| formula | theory | remark | work of separation [J/m²] |
|---|---|---|---|
| P63/mmc Zr(10-11) on P42/mnm GeO2(110), fit 3 | r2SCAN+rVV10 | this method failed a lab check: work of separation | 3.28 |